First-principles data

LAK run on Si3Sn [Fm-3m] finished: computed band gap E_g = 0.00 eV
DFT (r2SCAN) run on InAg2AsS4 [I-4] finished: formation energy per atom = -0.25 eV/atom
DFT-PBEsol run on Cd4HgS4Te [Imm2] finished: cell volume per atom = 26.7 Å³ per atom
TASK run on dizinc pyrophosphate (Zn2P2O7) [P2_1/c] finished: computed band gap E_g = 6.04 eV
OFR2 run on GaIn5As2Sb4 [Pm], under uniaxial strain of +1% in the [010] direction, other dimensions fixed (remark: doubtful) finished: mean density of states in a window of roughly ±0.4 eV centred on E_F = 0.494 states/eV per atom
MACE-MPA-0 (machine-learned potential) run on Sn2Pd5Ag5 [Pmmm], Pmmm-ordered, unlike-pair fraction 67% finished: formation energy per atom = -0.22 eV/atom
DFT (r2SCAN) run on RhCaO6Br [P312], +2.4% equibiaxial strain in (0001), other strain components zero finished: strain energy per atom = 14.84 meV per atom, average in-plane normal stress (+ tensile, − compressive) = 7.978 GPa
DFT-PBEsol run on MnGa4CuSe8 [R3m], +4.5% equibiaxial strain in (0001), other strain components zero finished: net magnetization = 0.27 μB/atom
DFT-PBEsol run on Ca2RuO4 [I4/mmm] finished: formation energy per atom = -2.21 eV/atom
r²SCAN+rVV10 run on Al4RuPt2 [R3m] finished: formation energy per atom = -0.40 eV/atom
DFT (r2SCAN) run on InCoSc3 [P6_3/mmc] finished: unit-cell parameter a = 6.898 Å, cell length c = 5.094 Å, mass per unit volume = 4.883 g/cm3, avg. NN distance r_NN = 2.610 Å, shortest Co nearest-neighbour distance = 2.473 Å, longest Co bond length in the first coordination shell = 2.547 Å
rev-vdW-DF2 run on Sn5Se6 [R-3m], biaxially strained by -1% in the (0001) plane finished: mean density of states in a window of roughly ±0.4 eV centred on E_F = 0.457 states/eV per atom, strain energy per atom = 0.857 meV per atom, average in-plane normal stress (+ tensile, − compressive) = -0.556 GPa
BEEF-vdW run on GaV2C MAX phase finished: mean density of states in a window of roughly ±0.2 eV centred on E_F = 0.610 states/eV per atom
DFT (r2SCAN) run on Cd3S2Te [Cm], P1 order finished: cell volume per atom = 28.5 Å³ per atom
DFT (r2SCAN) run on Ti2BN [Cmcm], -1.5% uniaxial strain along [010] finished: mean density of states in a window of roughly ±0.2 eV centred on E_F = 0.355 states/eV per atom, strain energy per atom = 2.636 meV per atom, uniaxial stress σ (positive in tension) = -5.587 GPa
DFT (r2SCAN) run on Sn3Hg3Se2Te4 [Cm] finished: unit-cell parameter a = 22.63 Å, b = 4.348 Å, cell length c = 7.429 Å, mass per unit volume = 7.818 g/cm3, avg. NN distance r_NN = 2.916 Å, lattice parameter β (conventional cell) = 109.1 degrees
r²SCAN+rVV10 run on SnCdO2 [Pmm2], at 8 GPa finished: cell volume per atom = 14.8 Å³ per atom
PET-MAD-S 1.6 (machine-learned potential) run on InRhF6 [R-3] finished: C44 = 45.70 GPa, Poisson's ratio (Hill) = 0.249, speed of sound (longitudinal, polycrystalline) = 3.911 km s⁻¹, polycrystalline shear wave velocity = 2.261 km s⁻¹, elastic Debye temperature θ_D = 318.9 K
PET-OMat-S (machine-learned potential) run on In2Sc2La3N7 [I4/mmm] finished: cell volume per atom = 15.4 Å³ per atom
DFT (r2SCAN) run on hcp Co [P63/mmc], spins parallel finished: mean density of states in a window of roughly ±0.4 eV centred on E_F = 0.842 states/eV per atom, spin polarization P close to the Fermi level = -70.18 %, maximum spin magnetic moment on a single atom = 1.924 μB; vs experimental value: Co (P63/mmc): ordered moment = 1.72 μB (for Co, 0 K, neutron diffraction)
PET-MAD-S 1.6 (machine-learned potential) run on Tl2GeSe3 [P-1], biaxially strained by -1.5% in the (001) plane finished: cell volume per atom = 29.8 Å³ per atom
SOGGA11 run on Ruddlesden-Popper distrontium titanate (remark: doubtful) finished: CBM effective mass = 0.67 m_e
DFT (LDA) run on ordered Ti0.8Zr0.2S2 [P-3m1] (remark: doubtful: it includes the strain energy of another functional's geometry) finished: formation energy per atom = -1.48 eV/atom
DFT (r2SCAN) run on HfTi2Cu4Si4 [Imm2], +1% biaxial strain in the (010) plane finished: unit-cell parameter a = 3.870 Å, b = 6.227 Å, cell length c = 12.82 Å, mass per unit volume = 6.884 g/cm3, avg. NN distance r_NN = 2.430 Å, shortest Cu nearest-neighbour distance = 2.280 Å
DFT-PBEsol run on CoPt2W [Cmcm], at 6 GPa finished: computed band gap E_g = 0.00 eV
hybrid DFT (HSE06) run on Ir9TaV2 [P4/mmm] finished: mean density of states in a window of roughly ±0.4 eV centred on E_F = 0.315 states/eV per atom
rigid-ion Morse (force field) run on Al2Ba2O5 [P4/mmm] (remark: without LO-TO splitting) finished: top zone-centre optical mode = 730 cm⁻¹
PET-OMat-S (machine-learned potential) run on ordered TaSi0.5Ge0.5 [Pmc2_1] finished: VRH shear modulus G = 67.04 GPa, Hill Young's modulus E_H = 179.6 GPa, Poisson's ratio (Hill) = 0.339, speed of sound (longitudinal, polycrystalline) = 4.813 km s⁻¹, polycrystalline shear wave velocity = 2.373 km s⁻¹, elastic Debye temperature θ_D = 313.9 K
PET-OMat-S (machine-learned potential) run on MnLaSbO6 [P312], at 6 GPa finished: cell volume per atom = 13.0 Å³ per atom
DFT-PBEsol run on Zr8Cu4Zn3Hg [Immm] finished: mass per unit volume = 8.123 g/cm3, avg. NN distance r_NN = 2.829 Å, unit-cell parameter a = 6.368 Å, b = 7.706 Å, cell length c = 11.50 Å, mean distance d_avg of the 12 nearest atoms from the Cu site = 2.933 Å
DFT (r2SCAN) run on Tl2Hf5N3 [R-3m] finished: cell volume per atom = 15.7 Å³ per atom
PET-MAD-S 1.6 (machine-learned potential) run on ZrGe5P8 [I-4] (remark: without LO-TO splitting) finished: top zone-centre optical mode = 370 cm⁻¹